1. TiSnSe2S2 (P2/m, No. 10), 2:2 superlattice: DFT-LDA DOS within ~0.4 eV of EF 0.298 states/eV per atom
2. NbNiGe (Pnma, No. 62): GGA-PBEsol DOS within ~0.4 eV of EF 0.615 states/eV per atom
3. Mo2NiPt (Pmm2), 1 + 1 superlattice: DFT-LDA DOS within ~0.4 eV of EF 0.770 states/eV per atom
4. Co4Ag (R-3m, No. 166): r²SCAN DOS within ~0.4 eV of EF 0.752 states/eV per atom, spin polarisation near the Fermi level -66.44 %, highest spin magnetic moment among all atomic sites 1.974 Bohr magnetons